Computed values

With PBEsol, we obtain for AuAsP$_{2}$O$_{7}$ [C2] an electron effective mass of 1.48 m_e.
Calculations on WMo$_{3}$S$_{4}$Te$_{4}$ [Pm] (-3% biaxial strain in the (001) plane) with MS2 (remark: doubtful) yield an electron effective mass of 0.52 m_e.
Calculations on Y$_{6}$ScInN$_{8}$ [P2/m] (+1% biaxial strain in the (001) plane, other dimensions held) with PBE yield an electron effective mass of 0.25 m_e.
With MS2, we obtain for SnSiO4 [I-4] (on the lattice of GeSiO4) an electron effective mass of 0.53 m_e.